Formula	Space group	System	Theory	Remark	Surface energy σ [J/m^2]
FeB-type hafnium monosilicide	-	(0 1 0) face, 3.8-Å-thick slab	PBEsol	-	2.2
zinc-blende GaSb	F-43m	(110) surface, 8.8 Å film	r2SCAN	-	0.6
PtNiSi2	Pmn21	(100) surface, 8.8 Å film	PBE	-	1.6
dinickel germanide	P6₃/mmc	(10-10) face, 6.9-Å-thick slab	LDA	doubtful: it includes the strain energy of another functional's geometry	2.2
titanium monosilicide	Cmmm	(1 0 0) face, 7.3-Å-thick slab	PBE	-	1.6
TiVSi2	Cmmm	(010) surface, 4.2 Å film	PET-OMat-S (machine-learned potential)	-	1.1
wurtzite AlN	P63mc	(11-20) surface, 9.4 Å film	MEAM (force field)	-	1.8
WC-type vanadium nitride	-	(11-20) face, 9.5-Å-thick slab	LDA	-	4.0